Calculated properties

1. SrMgZnAl2 in I-4m2: DFT-r2SCAN bulk resistivity at room temperature 14.7 μΩ·cm
2. ordered W0.75Mo0.25 in Pmm2: DFT-PBEsol bulk resistivity at room temperature 15.0 μΩ·cm
3. BaAgZnAs2 in I-4m2, with the lattice vectors of BaCuZnAs2: DFT-PBEsol bulk resistivity at room temperature 50.1 μΩ·cm
4. ZrTa3C4 in Cmmm: DFT-PBEsol bulk resistivity at room temperature 17.5 μΩ·cm
5. Mg5PdIn in P4/mmm: DFT-PBEsol bulk resistivity at room temperature 7.0 μΩ·cm
6. ordered MgCd1.5Zn0.5Sc in P-4m2: DFT-r2SCAN bulk resistivity at room temperature 12.0 μΩ·cm
7. MoCu2 in Fd-3m: DFT-PBEsol bulk resistivity at room temperature 25.4 μΩ·cm
8. La2CuAu in Amm2: DFT-PBEsol bulk resistivity at room temperature 63.0 μΩ·cm
9. AuPd2Al4 in Cmmm: DFT-PBEsol bulk resistivity at room temperature 13.0 μΩ·cm
10. TaCo2Cu in P4/mmm: DFT-PBEsol bulk resistivity at room temperature 10.1 μΩ·cm
11. ordered Hf0.5Zr0.5N in P-3m1: DFT-r2SCAN bulk resistivity at room temperature 18.1 μΩ·cm
12. Ti4WZn3 in P4/mmm: DFT-PBEsol bulk resistivity at room temperature 37.4 μΩ·cm
13. ZrPd2 in Fddd: DFT-PBEsol bulk resistivity at room temperature 26.2 μΩ·cm
14. MgLaPd2Ge2 in P-3m1: DFT-r2SCAN bulk resistivity at room temperature 51.2 μΩ·cm
15. CaRuRhAs2 in I-4m2: DFT-PBEsol bulk resistivity at room temperature 35.6 μΩ·cm
16. ZnZr3Ti2 in P4/mmm: DFT-r2SCAN (remark: doubtful) bulk resistivity at room temperature 136.4 μΩ·cm
17. AgSb2 in P-3m1: DFT-r2SCAN bulk resistivity at room temperature 15.6 μΩ·cm
18. SrAgPd2Ga in I-4m2: DFT-PBEsol bulk resistivity at room temperature 26.5 μΩ·cm
19. PdSiTe in F-43m, with the lattice vectors of PdGeTe: DFT-PBEsol bulk resistivity at room temperature 47.1 μΩ·cm
20. VWMo2Si8 in P4/mmm: DFT-PBEsol bulk resistivity at room temperature 23.4 μΩ·cm
21. BaLaCu4 in P6/mmm, with the lattice vectors of BaLaZn4: DFT-PBEsol bulk resistivity at room temperature 48.1 μΩ·cm
22. Hf3TiCN3 in P4/mmm: DFT-PBEsol bulk resistivity at room temperature 15.6 μΩ·cm
23. AgPtSb in F-43m, with the lattice vectors of CuPtSb: DFT-PBEsol (remark: doubtful: differences from other cells or methods may come from unequal k-meshes, smearings or other settings) bulk resistivity at room temperature 51.2 μΩ·cm
24. IrRh2Zn in I4/mmm: DFT-PBEsol bulk resistivity at room temperature 11.1 μΩ·cm
25. NbMoSi4 in C2/m: DFT-PBEsol bulk resistivity at room temperature 16.7 μΩ·cm
26. Ti6BAs2 in P-62m: DFT-PBEsol (remark: doubtful) bulk resistivity at room temperature 31.3 μΩ·cm
27. Nb2NiAl3 in P6_3/mmc: DFT-r2SCAN bulk resistivity at room temperature 17.6 μΩ·cm
28. Pd3Au in Cmmm: DFT-PBEsol bulk resistivity at room temperature 8.3 μΩ·cm
29. BaAgGa3 in I4mm: DFT-PBEsol bulk resistivity at room temperature 23.2 μΩ·cm
30. ordered W0.5Mo0.5GeSi in Amm2: DFT-r2SCAN bulk resistivity at room temperature 19.7 μΩ·cm
31. Zr6CN5 in P-31m, with the lattice vectors of Nb6CN5: DFT-r2SCAN bulk resistivity at room temperature 15.5 μΩ·cm
32. Sr2LaCu in P4mm, on the lattice of Ca2LaCu: DFT-PBEsol (remark: doubtful) bulk resistivity at room temperature 129.7 μΩ·cm